Computed values

When Pd8AgZn2 (C2/m) is calculated with r2SCAN, the nearest neighbours (Pd–Zn) is 2.62 Å and the nearest neighbours (Pd–Ag) is 2.72 Å.
We ran r2SCAN on MgHfIr2 (P4/mmm) and found that its nearest neighbours (Mg–Ir) is 2.75 Å and its nearest neighbours (Hf–Ir) is 2.76 Å.
We ran r2SCAN+rVV10 on CsKTl2Br4 (P2/m) and found that its nearest neighbours (Tl–Br) is 3.28 Å, its nearest neighbours (K–Br) is 3.36 Å and its nearest neighbours (Cs–Br) is 3.48 Å.
We ran r2SCAN+rVV10 on C40H24N2Ni2O10 (P-1) and found that its nearest neighbours (H–C) is 1.08 Å, its nearest neighbours (C–O) is 1.22 Å, its nearest neighbours (N–C) is 1.34 Å, its nearest neighbours (C–C) is 1.38 Å and its nearest neighbours (Ni–O) is 2.00 Å.
We ran r2SCAN+rVV10 on La4Bi2O (I4/mmm) and found that its nearest neighbours (La–O) is 2.40 Å and its nearest neighbours (La–Bi) is 3.33 Å.
When Ti3C (Immm) is calculated with r2SCAN, the nearest neighbours (Ti–C) is 2.09 Å.
We ran r2SCAN+rVV10 on C14H11NO3 (P2_1) and found that its nearest neighbours (C–H) is 1.08 Å, its nearest neighbours (O–N) is 1.22 Å, its nearest neighbours (C–C) is 1.39 Å and its nearest neighbours (C–O) is 1.39 Å.
When CsSr2PuCl8 (Pmmm) is calculated with r2SCAN+rVV10, the nearest neighbours (Pu–Cl) is 2.79 Å, the nearest neighbours (Sr–Cl) is 2.90 Å and the nearest neighbours (Cs–Cl) is 3.23 Å.
We ran r2SCAN+rVV10 on ThICl (P21/m) and found that its nearest neighbours (Th–Cl) is 2.89 Å and its nearest neighbours (Th–I) is 3.21 Å.
When Ce2Cr2Si2C (C2/m) is calculated with r2SCAN, the nearest neighbours (Cr–C) is 1.92 Å, the nearest neighbours (Cr–Si) is 2.50 Å and the nearest neighbours (Ce–C) is 2.69 Å.
When CeI2F (P63/mmc) is calculated with r2SCAN+rVV10, the nearest neighbours (Ce–F) is 2.45 Å and the nearest neighbours (Ce–I) is 3.30 Å.
When Na3Mn2TiS6 (C2/m) is calculated with r2SCAN, the nearest neighbours (Ti–S) is 2.43 Å, the nearest neighbours (Mn–S) is 2.48 Å and the nearest neighbours (Na–S) is 2.81 Å.
We ran r2SCAN on Eu3Y(PO4)4 (Cm) and found that its nearest neighbours (P–O) is 1.54 Å, its nearest neighbours (Y–O) is 2.33 Å and its nearest neighbours (Eu–O) is 2.35 Å.
When MgCu2Zn10 (Fmmm) is calculated with r2SCAN, the nearest neighbours (Cu–Zn) is 2.48 Å, the nearest neighbours (Zn–Zn) is 2.52 Å and the nearest neighbours (Mg–Zn) is 2.99 Å.
We ran r2SCAN+rVV10 on Y7IrSe5 (Cmc2_1) and found that its nearest neighbours (Y–Ir) is 2.80 Å and its nearest neighbours (Y–Se) is 2.81 Å.
When FePuF5 (C2/c) is calculated with r2SCAN+U, the nearest neighbours (Fe–F) is 1.98 Å and the nearest neighbours (Pu–F) is 2.25 Å.
When Rb2TlSb (P2_1/m) is calculated with r2SCAN+rVV10, the nearest neighbours (Tl–Sb) is 3.00 Å and the nearest neighbours (Rb–Sb) is 3.70 Å.
We ran r2SCAN+rVV10 on C34H20CaO8 (P-1) and found that its nearest neighbours (H–O) is 1.02 Å, its nearest neighbours (H–C) is 1.08 Å, its nearest neighbours (C–O) is 1.23 Å, its nearest neighbours (C–C) is 1.38 Å and its nearest neighbours (Ca–O) is 2.31 Å.
We ran r2SCAN+rVV10 on Ba3Pt (Cmcm) and found that its nearest neighbours (Ba–Pt) is 3.09 Å.
When La2SbS5Br (Pnma) is calculated with r2SCAN, the nearest neighbours (S–S) is 2.08 Å, the nearest neighbours (Sb–S) is 2.40 Å, the nearest neighbours (La–S) is 2.98 Å and the nearest neighbours (La–Br) is 3.15 Å.
We ran r2SCAN on CsPbNpO6 (Imma) and found that its nearest neighbours (Np–O) is 1.95 Å, its nearest neighbours (Pb–O) is 2.08 Å and its nearest neighbours (Cs–O) is 3.13 Å.
When AgRhMo2O8 (P-3m1) is calculated with r2SCAN, the nearest neighbours (Mo–O) is 1.72 Å, the nearest neighbours (Rh–O) is 1.99 Å and the nearest neighbours (Ag–O) is 2.54 Å.
When phosphorus(III) chloride (PCl3) (Pnma) is calculated with r2SCAN+rVV10, the nearest neighbours (P–Cl) is 2.06 Å.
We ran r2SCAN on Pd2PtAu (R-3m) and found that its nearest neighbours (Pd–Pt) is 2.78 Å and its nearest neighbours (Au–Au) is 2.80 Å.